Computed values

| compound | case | functional | remark | result |
|---|---|---|---|---|
| Ta_5 cluster on α-cristobalite SiO₂(101) with 4.9 single silanols per nm² | lowest-energy structure lying parallel to the surface | r2SCAN+rVV10 | may include a change of the surface itself; the flat form may be barely stable, or a saddle; the flat form isn't level | d_min(Ta-Ta) in the cluster 2.36 angstrom; minimum distance to surface O atoms 2.10 angstrom; cluster charge by Bader (QTAIM) partitioning 1.33 e; net Hirshfeld spin moment of the cluster 1.1 μ_B; adhesion energy of the cluster to the support, without cluster relaxation energy (positive = attractive) 3.42 eV |
| a 6-atom Ta cluster on graphene | lowest heaped or upright form | r2SCAN+rVV10 | - | d_min(Ta-Ta) in the cluster 2.34 angstrom; minimum distance to surface C atoms 2.37 angstrom; cluster charge by Bader (QTAIM) partitioning 1.93 e; net Hirshfeld spin moment of the cluster 0.0 μ_B; adhesion energy of the cluster to the support, without cluster relaxation energy (positive = attractive) 3.98 eV |
| 4-atom tantalum nucleus on clean TiN(111) (Ti-terminated) | lowest-energy structure lying parallel to the surface | DFT-PBEsol | includes a change of the slab's own moment; the slab's magnetism may be an artefact | d_min(Ta-Ta) in the cluster 2.56 angstrom; minimum distance to surface Ti atoms 2.63 angstrom; cluster charge by Bader (QTAIM) partitioning -1.88 e; net Hirshfeld spin moment of the cluster 0.0 μ_B; adhesion energy of the cluster to the support, without cluster relaxation energy (positive = attractive) 14.67 eV |
| 4-atom Ta nucleus on a Ti(0001) substrate | lowest-energy 3D or upright configuration | DFT-PBEsol | the program warned about an electronic state; the slab's magnetism may be an artefact | d_min(Ta-Ta) in the cluster 2.50 angstrom; minimum distance to surface Ti atoms 2.49 angstrom; net Hirshfeld spin moment of the cluster 0.0 μ_B; adhesion energy of the cluster to the support, without cluster relaxation energy (positive = attractive) 13.65 eV |